Simulation summary

With mBEEF, we obtain for trigonal Co$_7$CuTa$_3$W [P3m1] (remark: doubtful: it includes the strain energy of another functional's geometry) an enthalpy of formation of -0.06 eV per atom.

With MACE-MPA-0 (machine-learned potential), we obtain for Rb2MgH4 [I4/mmm] an enthalpy of formation of -0.28 eV per atom.

Calculations on monoclinic Co$_4$NiPd [Cm] with BEEF-vdW (remark: doubtful: it includes the strain energy of another functional's geometry) yield an enthalpy of formation of 0.09 eV per atom.

Calculations on orthorhombic AuBa$_2$CoN$_2$ [Pmmm] with r²SCAN (remark: doubtful) yield an enthalpy of formation of -0.49 eV per atom.

Calculations on orthorhombic InTi$_5$ [Cmmm] with PET-MAD-S 1.6 (machine-learned potential) yield an enthalpy of formation of -0.12 eV per atom.

Calculations on Y2ZnPtO6 [C2/m] with LDA (remark: doubtful: it includes the strain energy of another functional's geometry) yield an enthalpy of formation of -2.54 eV per atom.

Calculations on trigonal NbS$_3$Se$_5$W$_3$ [P3m1] with r2SCAN-L (remark: doubtful: it includes the strain energy of another functional's geometry) yield an enthalpy of formation of -0.77 eV per atom.

With GGA-PBEsol, we obtain for Ni5PbGe [P4/mmm] an enthalpy of formation of -0.04 eV per atom.

Calculations on monoclinic Mo$_3$Se$_4$Te$_4$Ti [Pm] with r2SCAN+rVV10 yield an enthalpy of formation of -0.59 eV per atom.

Calculations on orthorhombic AgInPdPt [Pmmm] with optB86b-vdW (remark: doubtful: it includes the strain energy of another functional's geometry) yield an enthalpy of formation of -0.35 eV per atom.

With LDA, we obtain for orthorhombic AlSc$_5$SnZr [Amm2] (remark: doubtful: it includes the strain energy of another functional's geometry) an enthalpy of formation of -0.36 eV per atom.

With SG4, we obtain for tetragonal CuRh$_4$Sb$_3$Sr$_2$ [P$\bar{4}$m2] an enthalpy of formation of -0.58 eV per atom.

With r²SCAN, we obtain for tetragonal Ni$_9$P$_2$Zn [P4/mmm] an enthalpy of formation of -0.23 eV per atom.

Calculations on cubic LuPt$_7$ [Fm$\bar{3}$m] with HSE06 (remark: doubtful: it includes the strain energy of another functional's geometry) yield an enthalpy of formation of -0.57 eV per atom.

With GGA-PBEsol, we obtain for orthorhombic Co$_5$Fe$_6$Ni [Immm] an enthalpy of formation of 0.00 eV per atom.

Calculations on orthorhombic CaIn$_6$Ni$_2$Pd$_2$ [Amm2] with GGA-PBEsol yield an enthalpy of formation of -0.36 eV per atom.

Calculations on orthorhombic ordered Be$_2$Hf$_{0.25}$Ti$_{0.75}$ [Fmmm] with PBEsol+SOC yield an enthalpy of formation of -0.14 eV per atom.

Calculations on tetragonal B$_2$Hf$_3$ [P4/mbm] with PET-OMat-S (machine-learned potential) yield an enthalpy of formation of -0.44 eV per atom.

Calculations on CGeZr$_2$ MAX phase with MS-PBEl (remark: doubtful: it includes the strain energy of another functional's geometry) yield an enthalpy of formation of -0.89 eV per atom.

With GGA-PBEsol, we obtain for monoclinic CdCs$_4$Sn$_2$Zn [C2/m] an enthalpy of formation of -0.20 eV per atom.

With HSE06, we obtain for CsRb2RhO4 [I-4m2] an enthalpy of formation of -1.02 eV per atom.

With TM, we obtain for trigonal CdPbSe$_2$ [P3m1] (remark: doubtful: it includes the strain energy of another functional's geometry) an enthalpy of formation of -0.39 eV per atom.

Calculations on Co2AlCu [P4mm] with HSE06 (remark: doubtful: it includes the strain energy of another functional's geometry) yield an enthalpy of formation of -0.12 eV per atom.

With HSE06, we obtain for monoclinic Ge$_7$Se$_6$Te [C2/m] (remark: doubtful: it includes the strain energy of another functional's geometry) an enthalpy of formation of -0.12 eV per atom.

Calculations on Hf4WSe6Te4 [P3m1] with OFR2 (remark: doubtful: it includes the strain energy of another functional's geometry) yield an enthalpy of formation of -0.98 eV per atom.

Calculations on trigonal CdHgMg$_2$Se$_4$ [P31m] with HSE06 yield an enthalpy of formation of -0.97 eV per atom.

Calculations on tetragonal Au$_7$Mn [I4/mmm] with HSE06 (remark: doubtful: it includes the strain energy of another functional's geometry) yield an enthalpy of formation of -0.10 eV per atom.

Calculations on orthorhombic Al$_5$AuMoNb [Pmm2] with GGA-PBEsol yield an enthalpy of formation of -0.37 eV per atom.

Calculations on monoclinic AgIn$_6$Ni$_2$Pd [Pm] with r²SCAN yield an enthalpy of formation of -0.23 eV per atom.

With MACE-MPA-0 (machine-learned potential), we obtain for Au5NiAs [P4/mmm] an enthalpy of formation of 0.14 eV per atom.

With HSE06, we obtain for tetragonal Cd$_2$Mg$_2$S$_3$Se [P4/mmm] (remark: doubtful: it includes the strain energy of another functional's geometry) an enthalpy of formation of -1.03 eV per atom.

Calculations on orthorhombic AlCu$_2$InSe$_4$ [Ama2] with r²SCAN yield an enthalpy of formation of -0.62 eV per atom.